crystal, symmetry, case, theory, remark, "local magnetic moment of the Ni defect atom, positive when parallel to the cell's total moment [μ_B]"
cubic Rh, Fm3̄m, substitutional Ni, RPBE, it's magnetic in only some functionals, 0.00